First-principles data

Crystal & Space group & Case & Method & Remark & Result \\
\hline
methylated amorphous SiO2 with 2.8 × 10¹⁴ Si-CH3/cm² and 1.4 × 10¹⁴ OH/cm² (SiOCH model) & - & B2H6 adsorbed, cell footprint 1.45 nm², gas pressure set to 10 Pa & transition-state theory on r2SCAN+rVV10 & not checked against measurements; one patch of a glass that a learned potential made; the slab may have a lower form & log10 of the equilibrium fractional coverage by the intact molecule, ignoring reactions (250 °C) -7.4 \\
a-In–Ga–Zn–O with cation ratio In:Ga:Zn = 1:1:2 & - & Zn atom (neighbours O at 1.94, 1.97, 1.99 and 2.08 Å; nearest metal Ga at 2.77 Å; 3.69 Å from the defect) at an O vacancy (charge +1; the missing O was bonded to 2 In and 1 Ga; nearest metals Ga at 1.8 Å, In at 2.2 Å, In at 2.2 Å, Ga at 3.3 Å and Ga at 3.5 Å) & r2SCAN & not checked against measurements; a learned potential made the glass; it may ionize in a larger cell; the isotropic part lacks core polarization; this form is never the stable one in HSE06 & isotropic ⁶⁷Zn hyperfine coupling 22.5 MHz; principal ⁶⁷Zn hyperfine value (smallest in size) 21.8 MHz; principal ⁶⁷Zn hyperfine value (middle in size) 22.5 MHz; principal ⁶⁷Zn hyperfine value (largest in size) 23.2 MHz \\
otherwise clean Si(001)-2×1, with one C atom just under the site & - & reaction GeH3* → GeH2* + H* (decomposition of an adsorbed fragment; the group's H moves to a surface Si atom that is three or more bonds from its site, and its Ge atom bonds to a surface Si atom that is two bonds from its site) at the two atoms of one dimer (Si-GeH3 and Si-H), 2.36 nm² cell & RPBE//r2SCAN+rVV10 & not checked against measurements; other bonds change too & reaction energy -1.38 eV \\
gaseous Zr(OEt)4 & - & name: tetraethoxozirconium & PBE0-D3(BJ)//ωB97X-D3(BJ) & not checked against measurements; the ion is at best metastable & adiabatic electron affinity -0.45 eV; anion vertical detachment energy 1.02 eV \\
α-aluminum(III) oxide & R-3c, no. 167 & C_O center, net charge -1, 1 unpaired e⁻, 1E20 defects/cc, free-carrier scattering omitted & HSE06 (partly with r2SCAN force constants) + T-matrix and Boltzmann transport & the same calculation in r2SCAN missed its lab check on dopants that give free carriers; the defect's scattering is probably a little low; leaves out scattering by the defect's spin or reorientation & mean phonon-defect scattering rate from the force-constant change alone (2 THz) 0.12 ns⁻¹; mean phonon-defect scattering rate from the force-constant change alone (3 THz) 0.60 ns⁻¹; mean phonon-defect scattering rate from the force-constant change alone (4 THz) 2.1 ns⁻¹; mean phonon-defect scattering rate from the force-constant change alone (6 THz) 26 ns⁻¹; mean phonon-defect scattering rate from the force-constant change alone (8 THz) 73 ns⁻¹; mean phonon-defect scattering rate from the force-constant change alone (12 THz) 99 ns⁻¹ \\
low-density a-InGaZnO4 (ρ = 4.75 g/cm³) & - & O atom (bonded to 2 Ga and 1 Zn; 3.91 Å from the defect) at interstitial H (charge -1; as a hydroxyl; nearest metals Ga at 2.4 Å, Ga at 2.5 Å, Zn at 2.5 Å, Zn at 3.2 Å and In at 3.4 Å) & r2SCAN & not checked against measurements; a learned potential made the glass; metals trap two of the electrons, and in HSE06 such forms are almost never as stable as charge +1; includes a lasting rearrangement of the glass; without the cell's charged background, about 0.2 eV higher per unit of positive charge; with the core hole its sign may differ & initial-state O 1s binding-energy shift (relative to its element's mean in the defect-free film) 0.85 eV; initial-state O 1s binding-energy shift (relative to the same atom without the defect) 0.21 eV \\
substitutional Si on Al sites at the NiAl(110)/O-terminated α-quartz SiO2(0001) coincidence interface & - & interfacial solute density of one atom per 1.74 nm², 15:8 surface cells in coincidence at 30°, SiO2 side strained by 2.9% and 0.8% & PBEsol & the same calculation in r2SCAN missed its lab check; an idealized interface, with no sites tried inside the SiO2; the partner has distorted; the conductor would break within itself first; the fracture surfaces are metastable; the bare oxygen-rich face may have a lower form & Rice-Wang change in the work of separation per solute atom (negative if embrittling) (solute on the NiAl fracture surface) 0.09 eV \\
bare NiO(100) & - & reaction NiCl2(NMe3)* + NMe3(g) → NiCl2(NMe3)2* at a top Ni atom (originally bonded to 5 O), 1.38 nm² cell & rev-vdW-DF2//r2SCAN+rVV10 & not checked against measurements & reaction energy of the ligand's uptake -0.29 eV \\